| compound | space group | system | functional | remark | result |
|---|---|---|---|---|---|
| SrGeV2O8 | C2/m | (110) surface, 9.2 Å film | BLYP | - | electron affinity 5.4 eV |
| Al3B4N7 | R3m | - | PET-OMat-S (machine-learned potential) | - | bulk modulus 257 GPa |
| Sc₅Al₃ | I4/mmm, no. 139 | - | LDA | doubtful: it includes the strain energy of another functional's geometry | energy of formation -0.4 eV/atom |
| ordered In₀.₆Ga₀.₄Te | I4/mmm, no. 139 | (110) surface, 12.1-Å-thick slab | v2-sregTM | - | density of states within about 0.2 eV of the Fermi level 0.391 states/eV per atom |
| ordered Sc₀.₇₅In₀.₂₅N | I4/mmm, no. 139 | C at the N position (C_N) (next to 2 In and 4 Sc), dopant: C, 12.5% | r2SCAN | - | lattice constant a 4.552 Å; lattice constant c 9.234 Å; mean distance from the doped site to its 6 nearest neighbours 2.294 Å; change in volume per atom 1.434 % |
| Heusler MnCo2Si | Fm-3m | Be substituting for Co, 1 in 16 | PBEsol | - | density of states within about 0.4 eV of the Fermi level 0.376 states/eV per atom; spin polarisation near the Fermi level 57.89 %; net spin moment of the cell 39 μB; largest spin moment on one atom 2.916 μB |
| Ir2ZnAl | P4/mmm | - | MACE-MPA-0 (machine-learned potential) | - | elastic constant C44 126.6 GPa; Poisson's ratio (Hill average) 0.293; longitudinal speed of sound in a polycrystal 5.150 km/s; transverse speed of sound in a polycrystal 2.788 km/s; elastic Debye temperature 386.6 K |
| Al₇P₄Sb₃ | R3, no. 146 | neutral P on the Sb site (P_Sb), 42-atom host supercell | LDA | - | computed widest gap near the Fermi level 1.190 eV; computed gap between filled and empty levels 1.190 eV |
| Ga6AlP3As4 | Imm2 | neutral Al-on-P antisite (site 3 of 3), 28-atom cell | HSE06 | doubtful: the moment doesn't fit the electron count, so bands are partly filled on this k-mesh | computed widest gap near the Fermi level 0.895 eV; computed gap between filled and empty levels 0.000 eV; net spin moment of the cell 1 μB; largest spin moment on one atom 0.200 μB |
| HfFePd₆ | P6₃/mmc, no. 194 | Au at the Pd position (Au_Pd) (site 2 of 2), 1 out of 24 | PBEsol | - | substitution energy 0.2 eV |
| In₅N₄P | R3m, no. 160 | - | PBEsol | - | volume 17 Å³/atom |
| Pt₅S₄Se₃Te₃ | P3m1, no. 156 | neutral Te vacancy (V_Te) (site 2 of 3), 45-atom cell, chemical potentials of the pure elements | r²SCAN+D3(BJ) | - | defect formation energy 1.8 eV |